Simulation summary

Ca2Zn3Ga4Si (C222) was studied in OFR2, where its electronic density of states near the Fermi level (within about 0.4 eV) equals 0.249 states/eV per atom.
Within HSE06, Pb substituting for Nb in TaNbW2 (F-43m) (1 in 8) (remark: doubtful) is found to have an electronic density of states near the Fermi level (within about 0.4 eV) of 0.584 states/eV per atom.
Co5CuAl6 (Cmmm) was studied in r2SCAN, where its electronic density of states near the Fermi level (within about 0.4 eV) equals 0.376 states/eV per atom, its spin polarization P close to the Fermi level equals 29.92 % and its maximum spin magnetic moment on a single atom equals 0.785 Bohr magnetons.
Si incorporated on the P sublattice in In3PSb2 (P-3m1) (1 in 4) was studied in HSE06, where its electronic density of states near the Fermi level (within about 0.4 eV) equals 0.417 states/eV per atom.